* MgWO₄ (111̄) [P2/c]/TaON (111̄) [P2₁/c] heterojunction: r2SCAN+rVV10 with HSE06 band edges valence-band offset (MgWO₄ minus TaON) -1.89 eV, conduction-band offset (MgWO₄ minus TaON) -0.150 eV
* Fm-3m SrS(100) on Fm-3m SrO(100): r2SCAN+rVV10 with HSE06 band edges valence-band offset (SrS minus SrO) 0.204 eV, conduction-band offset (SrS minus SrO) -1.15 eV
* Pnma CaZrO3(001) on Pm-3m BaZrO3(110): r2SCAN+rVV10 with HSE06 band edges valence-band offset (CaZrO₃ minus BaZrO₃) -0.146 eV, conduction-band offset (CaZrO₃ minus BaZrO₃) 0.808 eV
* I41/amd ThSiO4(110) on Pmn21 Cu2MgSiS4(110): r2SCAN+rVV10 with HSE06 band edges valence-band offset (ThSiO₄ minus Cu₂MgSiS₄) -3.25 eV, conduction-band offset (ThSiO₄ minus Cu₂MgSiS₄) 0.442 eV
* PbS (110) [Fm3̄m]/BAs (110) [F4̄3m] heterojunction: r2SCAN+rVV10 with HSE06 band edges valence-band offset (PbS minus BAs) 0.0341 eV, conduction-band offset (PbS minus BAs) -1.28 eV
* KF (100) [Fm3̄m]/Si (110) [Fd3̄m] heterojunction, fit 2: r2SCAN+rVV10 with HSE06 band edges valence-band offset (KF minus Si) -5.31 eV, conduction-band offset (KF minus Si) 1.98 eV
* I4/mmm K2HgO2(001) on C2/m Ga2O3(100): r2SCAN+rVV10 with HSE06 band edges valence-band offset (K₂HgO₂ minus Ga₂O₃) 2.21 eV, conduction-band offset (K₂HgO₂ minus Ga₂O₃) 1.33 eV
* La₂SiO₅ (010) [P2₁/c]/Mg₄Ta₂O₉ (0001) [P3̄c1] heterojunction: r2SCAN+rVV10 with HSE06 band edges valence-band offset (La₂SiO₅ minus Mg₄Ta₂O₉) 0.284 eV, conduction-band offset (La₂SiO₅ minus Mg₄Ta₂O₉) 0.638 eV
* ZnS (111)A [F4̄3m]/Ho₂O₂Se (0001) [P3̄m1] heterojunction: r2SCAN+rVV10 with HSE06 band edges (remark: 4f levels left out) valence-band offset (ZnS minus Ho₂O₂Se) -0.565 eV, conduction-band offset (ZnS minus Ho₂O₂Se) -0.124 eV
* AlGaAs₂ (100) [P4̄m2] [zincblende (110)]/InP (110) [F4̄3m] heterojunction: r2SCAN+rVV10 with HSE06 band edges valence-band offset (AlGaAs₂ minus InP) 0.139 eV, conduction-band offset (AlGaAs₂ minus InP) 0.507 eV
* HfZrO₄ (001) [P1̄] [baddeleyite (001)]/TaON (100) [P2₁/c] heterojunction: r2SCAN+rVV10 with HSE06 band edges valence-band offset (HfZrO₄ minus TaON) -1.30 eV, conduction-band offset (HfZrO₄ minus TaON) 0.993 eV
* Ge₂Sb₂Te₅ (0001) [P3̄m1]/HfO₂ (111) [Fm3̄m] heterojunction: r2SCAN+rVV10 with HSE06 band edges valence-band offset (Ge₂Sb₂Te₅ minus HfO₂) 3.32 eV, conduction-band offset (Ge₂Sb₂Te₅ minus HfO₂) -1.78 eV
* CdS (110) [F4̄3m]/Ge (100) [Fd3̄m] heterojunction, fit 2: r2SCAN+rVV10 with HSE06 band edges valence-band offset (CdS minus Ge) -1.83 eV, conduction-band offset (CdS minus Ge) -0.393 eV; vs measured: the interface of Ge with CdS: valence band offset = 1.75 eV (Ge's edge is the higher, Ge overlayer on f substrate, photoemission), conduction band offset = 0 eV (in size, amorphous Ge on cleaved CdS, photoemission)
* I4/mmm Ca4Sb2O(001) on P63mc ZnO(10-10): r2SCAN+rVV10 with HSE06 band edges valence-band offset (Ca₄Sb₂O minus ZnO) 2.54 eV, conduction-band offset (Ca₄Sb₂O minus ZnO) 1.38 eV
* MoO₃ (100) [Pnma]/SrTiO₃ (110) [Pm3̄m] heterojunction: r2SCAN+rVV10 with HSE06 band edges valence-band offset (MoO₃ minus SrTiO₃) -2.14 eV, conduction-band offset (MoO₃ minus SrTiO₃) -2.27 eV
* InP (110) [F4̄3m]/Ag₂SO₄ (011) [Fddd] heterojunction: r2SCAN+rVV10 with HSE06 band edges valence-band offset (InP minus Ag₂SO₄) 1.55 eV, conduction-band offset (InP minus Ag₂SO₄) -0.226 eV
* Li₂O (111) [Fm3̄m]/BaSnO₃ (110) [Pm3̄m] heterojunction: r2SCAN+rVV10 with HSE06 band edges valence-band offset (Li₂O minus BaSnO₃) 1.98 eV, conduction-band offset (Li₂O minus BaSnO₃) 6.06 eV
* BAs (110) [F4̄3m]/BaTiO₃ (010) [Amm2] heterojunction: r2SCAN+rVV10 with HSE06 band edges valence-band offset (BAs minus BaTiO₃) 3.15 eV, conduction-band offset (BAs minus BaTiO₃) 1.38 eV
* InGaN₂ (110) [Pmc2₁] [wurtzite (10-10)]/KrF₂ (112) [I4/mmm] heterojunction: r2SCAN+rVV10 with HSE06 band edges valence-band offset (InGaN₂ minus KrF₂) 1.66 eV, conduction-band offset (InGaN₂ minus KrF₂) -1.39 eV
* R-3m KTbS2(10-11) on I-42d CuGaS2(110): r2SCAN+rVV10 with HSE06 band edges (remark: 4f levels left out) valence-band offset (KTbS₂ minus CuGaS₂) -0.411 eV, conduction-band offset (KTbS₂ minus CuGaS₂) 0.546 eV
* R-3m KPrS2(10-14) on Fd-3m Si(100): r2SCAN+rVV10 with HSE06 band edges (remark: 4f levels left out) valence-band offset (KPrS₂ minus Si) -1.43 eV, conduction-band offset (KPrS₂ minus Si) 0.526 eV
* ZnGa₂Te₄ (100) [I4̄]/Cu₂CdSiTe₄ (001) [I4̄2m] heterojunction: r2SCAN+rVV10 with HSE06 band edges valence-band offset (ZnGa₂Te₄ minus Cu₂CdSiTe₄) -1.23 eV, conduction-band offset (ZnGa₂Te₄ minus Cu₂CdSiTe₄) -0.835 eV
* AlF₃ (112̄0) [R3̄c]/Ca₂SiO₄ (100) [Pnma] heterojunction: r2SCAN+rVV10 with HSE06 band edges valence-band offset (AlF₃ minus Ca₂SiO₄) -4.14 eV, conduction-band offset (AlF₃ minus Ca₂SiO₄) 0.678 eV
* HfO₂ (110) [Fm3̄m]/AlGaN₂ (100) [Pmc2₁] [wurtzite (11-20)] heterojunction, fit 2: r2SCAN+rVV10 with HSE06 band edges valence-band offset (HfO₂ minus AlGaN₂) -1.53 eV, conduction-band offset (HfO₂ minus AlGaN₂) -0.485 eV
* Pnma Ca2GeO4(101) on C2/c Lu2SiO5(10-1): r2SCAN+rVV10 with HSE06 band edges valence-band offset (Ca₂GeO₄ minus Lu₂SiO₅) -0.376 eV, conduction-band offset (Ca₂GeO₄ minus Lu₂SiO₅) -1.44 eV
* MoS₂ (0001) [P6₃/mmc]/C (111) [Fd3̄m] heterojunction: r2SCAN+rVV10 with HSE06 band edges valence-band offset (MoS₂ minus C) 1.15 eV, conduction-band offset (MoS₂ minus C) -2.71 eV
* Cu₂ZnGeS₄ (001) [I4̄2m]/HfO₂ (100) [Pca2₁] heterojunction: r2SCAN+rVV10 with HSE06 band edges valence-band offset (Cu₂ZnGeS₄ minus HfO₂) 3.51 eV, conduction-band offset (Cu₂ZnGeS₄ minus HfO₂) -0.874 eV
* F-43m ScNiBi(110) on F-43m AlSb(110): r2SCAN+rVV10 with HSE06 band edges valence-band offset (ScNiBi minus AlSb) 1.14 eV, conduction-band offset (ScNiBi minus AlSb) -0.212 eV
* SnS₂ (0001) [P3̄m1]/RbDyS₂ (101̄4) [R3̄m] heterojunction: r2SCAN+rVV10 with HSE06 band edges (remark: 4f levels left out) valence-band offset (SnS₂ minus RbDyS₂) -1.62 eV, conduction-band offset (SnS₂ minus RbDyS₂) -2.48 eV
* GeO₂ (101̄0) [P3₁21]/ZrO₂ (110) [Fm3̄m] heterojunction: r2SCAN+rVV10 with HSE06 band edges valence-band offset (GeO₂ minus ZrO₂) -0.717 eV, conduction-band offset (GeO₂ minus ZrO₂) -0.280 eV
* Al₄C₃ (0001) [R3̄m]/Li₂O (111) [Fm3̄m] heterojunction: r2SCAN+rVV10 with HSE06 band edges valence-band offset (Al₄C₃ minus Li₂O) 3.88 eV, conduction-band offset (Al₄C₃ minus Li₂O) -0.648 eV
* RbO (011) [Immm]/ZnTe (110) [F4̄3m] heterojunction: r2SCAN+rVV10 with HSE06 band edges valence-band offset (RbO minus ZnTe) 1.22 eV, conduction-band offset (RbO minus ZnTe) 2.68 eV